methylated amorphous SiO2 (a model of SiOCH), with 2.8 Si-CH3 and 1.4 OH per nm², butanal adsorbed, 1.45 nm² cell by transition-state theory on rev-vdW-DF2//r2SCAN+rVV10 (remark: not checked against measurements; one patch of a glass that a learned potential made; the slab may have a lower form) → E$_{a}$(molecular desorption, 250 °C) in the Arrhenius rate law 0.69 eV, log10[k$_{des}$,mol (s⁻¹)] at 150 °C 9.2, log10[k$_{des}$,mol (s⁻¹)] at 250 °C 10.8, log10[k$_{des}$,mol (s⁻¹)] at 350 °C 11.8, log10[k$_{des}$,mol (s⁻¹)] at 450 °C 12.6